| Formula | Space group | Theory | Result |
|---|---|---|---|
| tetragonal LaSc2Pt2 | I4/mmm, #139 | r2SCAN | formation energy -1.1 eV per atom |
| Cu6FeSnS8 | F-43m | r2SCAN | magnetic moment 0.1 μB per atom |
| tetragonal MgNiN | P4/mmm, #123 | r2SCAN | bulk modulus 140 GPa |
| PbFCl-type BaHCl | - | r2SCAN | elastic constant (C11) 66.2 GPa; elastic constant (C12) 20.9 GPa; elastic constant (C13) 26.0 GPa; elastic constant (C33) 47.4 GPa; elastic constant (C44) 19.9 GPa; elastic constant (C66) 22.7 GPa |
| Sr4PtAu3 | Pmm2 | r2SCAN | elastic constant (C11) 64.5 GPa; elastic constant (C12) 35.9 GPa; elastic constant (C13) 29.6 GPa; elastic constant (C22) 70.6 GPa; elastic constant (C23) 37.2 GPa; elastic constant (C33) 77.9 GPa |
| tetragonal SrRuPdAs2 | I-4m2, #119 | r2SCAN | formation energy -0.7 eV per atom |
| rhombohedral Ba2MgRe2N6 | R-3m, #166 | r2SCAN | electron effective mass 0.98 electron masses |
| orthorhombic BaCu(SeO3)2 | Pmn21, #31 | r2SCAN+U | mean Bader charge (Ba) 1.70 e; mean Bader charge (Cu) 1.27 e; mean Bader charge (Se) 2.01 e; mean Bader charge (O) -1.16 e |
| monoclinic Y3Au2Ga4 | C2/m, #12 | r2SCAN | nearest neighbours (Ga–Ga) 2.55 Å; nearest neighbours (Au–Ga) 2.59 Å; nearest neighbours (Y–Ga) 2.98 Å; nearest neighbours (Y–Au) 3.03 Å |
| monoclinic Ge2P2S6 | P21/c, #14 | r2SCAN | electron effective mass 0.88 electron masses |
| BaNi2SbAs | I4mm | r2SCAN | resistivity times mean free path along worst axis 34.5 ×10⁻¹⁶ Ω m² |
| tetragonal FePO4 | I-4, #82 | HSE06 | calculated band gap 4.5 eV |
| orthorhombic Ca3Ga4Ge4 | Immm, #71 | r2SCAN | wavelength (dip in reflectance) 470 nm; reflectance (dip in reflectance) 58 % |
| rhombohedral Ag2TcI6 | R-3, #148 | r2SCAN+rVV10 shifted to the HSE06 gap | refractive index at long wavelengths 2.84; electronic permittivity 8.06; refractive index at 589 nm 2.58; birefringence at long wavelengths 0.131; birefringence at 589 nm 0.484; onset of direct absorption at 1 per μm 1.39 eV |
| monoclinic ScCu3Ge2 | C2/m, #12 | r2SCAN | volume 15 Å³ per atom |
| cubic NaAsF6 | Fm-3m, #225 | r2SCAN | field gradient Vzz (Na) 0.00 ×10²¹ V/m²; field gradient Vzz (As) 0.00 ×10²¹ V/m²; field gradient Vzz (F) 20.2 ×10²¹ V/m²; field gradient's asymmetry (F) 0.00 |